Calculated properties

Q: What does DFT (PBE) give for Ga2Sb2SeSTe4 (Imm2, No. 44) (remark: doubtful: it includes the strain energy of another functional's geometry)?
A: The energy of mixing from GaSbSeTe2 and GaSbSTe2 in the Imm2 structure is -7.360 meV/atom.